First-principles data

## monoclinic W2MoReTe8 (No. 6), at a pressure of 4 GPa
DFT-LDA results
calculated VBM–CBM gap: 0.00 eV

## hexagonal bismuth disulfide (No. 194)
PBE+D3(BJ) results
enthalpy of formation: -0.06 eV atom⁻¹

## CsKAgInCl6 (P42/mmc)
WC results
electron effective mass: 0.25 m₀

## rhombohedral sodium yttrium fluoride (No. 166), +1.5% strain applied along the [0001] axis
revTPSS results
calculated VBM–CBM gap: 7.07 eV

## β-cobalt aluminide
DFT-LDA results
mass per unit volume: 6.508 g/cm³
⟨d_NN⟩: 2.424 Å
lattice parameter along the a axis: 2.799 Å
average distance from the Co site to its 8 nearest neighbors: 2.424 Å
experiment: density 6.14 g/cm³ (B2, from lattice parameters), a = 2.86 Å (CsCl type)

## cubic EuIrAs (No. 198)
PBE+U results
lattice parameter along the a axis: 6.550 Å

## orthorhombic aluminum niobate (No. 44), using the VNbO4 cell parameters
GGA-PBE results
⟨d_NN⟩: 1.865 Å
average distance from the Al site to its 5 nearest neighbors: 1.922 Å

## trigonal VWC (No. 156)
SevenNet-l3i5 (machine-learned potential) results
remark: without LO-TO splitting
ω_max(Γ): 575 cm⁻¹